Computed values

Na₄Fe₃O₈ [R3̄m] / r²SCAN+U / ρ 3.99 g/cm³ / decomposition energy (negative if stable) 142 meV per atom
VCrAs₂ [Pmn2₁] / DFT-PBEsol / ρ 7.37 g/cm³ / DOS at E_F 0.68 per eV per atom
EuGa₂Te₄ [I422] / DFT-PBE / ρ 5.82 g/cm³ / cohesive energy (E_coh) 3.12 eV atom⁻¹ / DOS at E_F 0.33 per eV per atom
L12 Pt3In [Pm-3m] / DFT-PBE / ρ 17.51 g/cm³ / decomposition energy (negative if stable) -44 meV per atom / cohesive energy (E_coh) 5.09 eV atom⁻¹ / DOS at E_F 0.86 per eV per atom [experiment: density 18.33 g/cm³ (yixunite, given as specific gravity)]
LaPtTe [P6₃/mmc] / r²SCAN+rVV10 / net magnetization 0.0 μB per atom
Pd₂Sb [Cmc2₁] / DFT (r2SCAN) / bulk modulus K 138 GPa
Zr₂IBr₃ [Pmn2₁] / r²SCAN+rVV10 / calculated bandgap 0.5 eV
RbNaHfO₃ [Cmcm] / r²SCANh / volume 17 Å³/atom
VTc3Ru2Rh2 [Pmm2] / DFT (r2SCAN) / ρ 11.38 g/cm³ / decomposition energy (negative if stable) 77 meV per atom / cohesive energy (E_coh) 6.02 eV atom⁻¹ / DOS at E_F 0.96 per eV per atom
Sr₂FeOsO₆ [P2₁/c] / DFT (r2SCAN) / largest site-resolved magnetic moment 3.80 μB / magnetization 0.00 T / energy gain of the FM state over the most stable alternative spin configuration -158 meV per magnetic atom
UFeNiSi₂ [P4/nmm] / DFT (r2SCAN) / energy gain of the FM state over the most stable alternative spin configuration -64 meV per magnetic atom
Zr₅CuSb₃ [P6₃/mcm] / r²SCAN+rVV10 / E_f -0.8 eV atom⁻¹
NaGdTe2 [R-3m] / r²SCAN+rVV10 / volume 32 Å³/atom
HoOCl [P4/nmm] / DFT-PBE (remark: 4f moments left out) / net magnetization 0.0 μB per atom
MgGaBiTe [Pmm2] / r²SCAN+rVV10 / volume 32 Å³/atom
Pt2Be [I4/mmm] / DFT (r2SCAN) / ρ 17.44 g/cm³ / cohesive energy (E_coh) 5.64 eV atom⁻¹ / DOS at E_F 0.33 per eV per atom